Formula & System & Theory & Remark & Result \\
\hline
amorphous In-Ga-Zn oxide (In:Ga:Zn = 3:2:1) & O atom (bonded to 2 In and 2 Zn at 1.91 to 2.28 Å), defect-free, quenched sample 5 & r²SCAN & such values missed their lab check; a learned potential made the glass & oxygen-17 quadrupolar coupling C_Q 2.95 MHz; asymmetry ηQ of the quadrupole coupling tensor 0.73 \\
InGaZnO4 with an amorphous structure & O atom (bonded to 1 Ga and 2 Zn; 3.11 Å from the defect) at interstitial H (charge -1; as H on metal; nearest metals Ga at 1.7 Å, Zn at 1.7 Å, Zn at 2.7 Å, Ga at 3.3 Å and Ga at 3.3 Å) & r²SCAN & such values missed their lab check; a learned potential made the glass; usually not the lowest form at this charge; includes a lasting rearrangement of the glass & oxygen-17 quadrupolar coupling C_Q 5.25 MHz; asymmetry ηQ of the quadrupole coupling tensor 0.40 \\
slab model of the orthorhombic Pca21 ZrO2 (100) surface (free-standing, 6 cation layers) & polar axis [001], bare (1×2) slab, 1 Mg on Zr sites and 1 oxygen vacancy per 51 Å², dopants in the 2nd cation layer & one-shot HSE06 on r²SCAN+rVV10 orbitals and geometries & the same calculation in r2SCAN+rVV10 missed its lab check; the doped film is only metastable with the dopants in the middle; includes a rearrangement of a face with the dopants in the middle & segregation energy relative to the film midplane, with E_seg < 0 meaning segregation is favourable -0.795 eV per Mg \\
amorphous InZnO_x (In/Zn = 1/2) & Zn atom (bonded to 4 O; 2.43 Å from the defect) at interstitial H (charge -1; as a hydroxyl; nearest metals Zn at 2.3 Å, Zn at 2.4 Å, In at 2.8 Å, Zn at 3.0 Å and In at 3.0 Å) & r²SCAN & such values missed their lab check; a learned potential made the glass; it may ionize in a larger cell; metals trap two of the electrons, and in HSE06 such forms are almost never as stable as charge +1 & electric quadrupole interaction constant C_Q(⁶⁷Zn) 19.0 MHz; asymmetry ηQ of the quadrupole coupling tensor 0.35 \\
*CCCHCHO → *CHCHCC + *O over Rh(100) & - & RPBE//rev-vdW-DF2 & - & activation barrier relative to the adsorbed reactant 1.30 eV \\
clean Ir(111) surface & band of the C-H stretch of CH bonded to two C and Ir (the lower in wavenumber of 2 such; one mode per cell) at the reacting site after the step RuCp2 → Ru(C5H5)* + C5H5*, supercell cross-section 1.0 nm² & PBEsol & not checked against measurements; the product may have lower forms & IIR per cell (E ⊥ surface) 0.5 km/mol \\
theta-phase CuAl2, (112)[1-10] symmetric tilt GB, Mo on Al site & one solute per 0.83 nm² of boundary area & r²SCAN & not checked against measurements & E_seg,min (from a substitutional site in bulk CuAl2, negative if bound) -0.74 eV \\
AlN(10-10) surface with every topmost Al capped by one NH2 and every topmost N by one H & intact adsorbed GaMe3, 1.08 nm⁻² coverage & r²SCAN on r²SCAN+rVV10 geometries & - & vacuum level with the adsorbate relative to that of the adsorbate-free surface 0.97 eV \\